DFT results

aqueous [CdF(H2O)5]⁺, octahedral, singlet / B3LYP-D4/C-PCM with no outer waters / length of the O–H bond to the most positive H atom: 0.971 Å / zero-point vibrational energy (ZPVE): 315.7 kJ/mol / coordination number of Cd: 6
AlN (wurtzite), Ga content 12.5% and Gd content 12.5% of cation sites, stress-free, one quasi-random Al36Ga6Gd6N48 cell / r2SCAN+rVV10 (remark: not checked against measurements) / lattice parameter a: 3.203 Å / c: 5.109 Å
reaction Mo(s) + MoBr4(g) → 2 MoBr2(s) / optB88-vdW//rev-vdW-DF2 (remark: this method missed its lab check, putting depositions too far uphill) / electronic reaction energy ΔE_r: -2.76 eV / thermodynamic driving force as ΔG of reaction at 200 °C, each gas at 1 bar: -1.55 eV / thermodynamic driving force as ΔG of reaction at 300 °C, each gas at 1 bar: -1.31 eV / thermodynamic driving force as ΔG of reaction at 400 °C, each gas at 1 bar: -1.08 eV
reaction CH2NC(CH3)NC* + O* → CHNC(CH3)NC* + OH* on the Ir(111) surface / harmonic transition-state theory on optB88-vdW//rev-vdW-DF2 (remark: the same calculation in rev-vdW-DF2 missed its lab check on barriers) / log10(k_f/s⁻¹) at 200 °C, per site at unit coverages: 3.0 / log10(k_f/s⁻¹) at 300 °C, per site at unit coverages: 4.7 / log10(k_f/s⁻¹) at 400 °C, per site at unit coverages: 5.9 / 300 °C reverse rate constant per site at unit coverages, log10(k/s⁻¹): 5.5
adsorbed Cu monomer on a pseudomorphic Ir double layer on Ru(0001) / r2SCAN+rVV10 (remark: not checked against measurements; the program warned about an electronic state; the added element's arrangement is assumed) / lowest hopping diffusion barrier: 0.160 eV
layered hexagonal (held flat) Ga0.75Sc0.25N with compensating vacancies on 2.08% of the cation sites and compensating vacancies on 2.08% of the N sites, stress-free, one quasi-random Ga35Sc12N47 cell / r2SCAN+rVV10 / mean atomic charge of Ga from Bader analysis: 1.67 e / mean atomic charge of Sc from Bader analysis: 1.89 e / mean atomic charge of N from Bader analysis: -1.73 e
clean (100) surface of TiN, full inhibitor layer of isopropanol (bound by iPrOH → C3H7O* + ½ H2), 1.78 nm² cell, 5.0 molecules per nm² / r2SCAN+rVV10 (remark: its electronic state is in doubt) / diameter of the largest hole left once the weakest-bound molecule is removed: 2.5 Å / surface coverage θ from the molecules' van der Waals radii: 0.98 / diameter of the largest gap in the layer: 0.6 Å / ⟨z_top⟩ of the adsorbed molecules relative to the surface: 5.1 Å
bare Pt(111), one impact of a neutral 6.8 eV Xe atom, incident at 45° from the normal, on a line that passes 1.63 Å from Pt at the top and 1.95 Å from Pt at the top, slab at 0 K, depths below the host's highest atom, negative above it / r2SCAN molecular dynamics (remark: one trajectory, not a mean) / depth of the incident particle at 132.3 fs: -1.78 Å / depth of the incident particle at 189.7 fs: -2.07 Å / depth of the incident particle at 244.4 fs: -2.84 Å / depth of the incident particle at 298.7 fs: -3.64 Å / depth of the incident particle at 353.4 fs: -4.44 Å
the reaction Ti(CH3)F3* → TiF3* + CH3* on Al-terminated γ-TiAl(110) / rev-vdW-DF2 / breaking Ti-C bond distance at the TS: 3.64 Å / rigid-slab imaginary frequency at the first-order saddle point, given as a positive number: 49 cm-1 / q_ads(TS), net Bader charge: -2.25 e / zero-point vibrational energy correction to the forward reaction barrier: -0.05 eV
Al(C2H5)3 adsorbed on the Al-terminated θ-CuAl2(001) surface / optB88-vdW//rev-vdW-DF2 (remark: the same calculation in rev-vdW-DF2 missed its lab check) / binding energy to the surface (negative if bound): -1.29 eV / formation energy referenced to solid Al and gas-phase CH4 and H2: 2.91 eV
conversion of Ti(CH3CH(CH2)CH3)F3 to Ti(CH3C(CH2)CH3)F3 + H (all species adsorbed) on the Al termination of Al3Ti(110) / rev-vdW-DF2 (remark: this method puts whole depositions too far uphill) / ΔE_rxn (species adsorbed separately): 0.47 eV
amorphous 4:2:3 indium-gallium-zinc oxide, O atom (bonded to 3 In; to 3 In and 1 Zn without the defect; 2.67 Å from the defect) at an O vacancy holding one H (charge -1; as H on metal; the missing O was bonded to 1 In, 1 Ga and 2 Zn; nearest metals Ga at 1.7 Å, Zn at 2.1 Å, In at 2.5 Å, Zn at 2.9 Å and Zn at 3.5 Å) / HSE06 on r2SCAN geometries (remark: such values missed their lab check; a learned potential made the glass; it may ionize in a larger cell; metals trap two of the electrons, and in HSE06 such forms are almost never as stable as charge +1) / ¹⁷O C_Q: 4.99 MHz